Computed values

When Ca2SrI6 (P-31m, no. 162) is calculated with PBEsol's harmonic phonons, the band-gap ZPR (fixed lattice) is -147 meV and the electron–phonon renormalisation of the band gap at 300 K without thermal expansion is -348 meV. We ran r2SCAN+rVV10 on MgCuAsSe4 (I-4, no. 82) and found that its ΔE_f is -0.44 eV atom⁻¹. When KTa2S4 (Pm) is calculated with r2SCAN+rVV10, the V/N is 22.6 Å³ per atom. We ran an optimally tuned hybrid (PBE-based) on AgSbS2 (Fd-3m, no. 227) and found that its tuned amount of Fock exchange in the short range is 17.3 % and its Wannier function spread (tuning orbital) is 3.79 Å². When K3Ta3O12B2 (P-62m, no. 189) is calculated with r2SCAN, of the electrons alone, at long wavelengths, the refraction index is 1.968 and the optical anisotropy Δn is 0.055. We ran r²SCAN on AlGa (P4/mmm, no. 123) and found that its spectral bandwidth of optical hyperbolicity is 0.00 eV, its CIE 1976 a,b chroma is 0.00, its CIE L* is 97, its redness (a*) is 0.00, its b* value is 0.00 and its minimum plasma frequency over polarization directions is 12.95 eV. When CrIn3O6 (P1, no. 1) is calculated with r2SCAN+U, the largest local moment is 2.49 μ_B, the saturation magnetisation μ_0M_s is 0.28 T and the energy gain of the FM state over the most stable alternative spin configuration is 0.5 meV per magnetic atom. When InOI (Pmmn, no. 59) is calculated with an independent-particle absorption spectrum (r2SCAN+rVV10, shifted to HSE06's gap), the refractive-index anisotropy at 589 nm is 0.378, the n at 589 nm is 2.29 and the calculated offset of the absorption edge above E_g is 0.39 eV.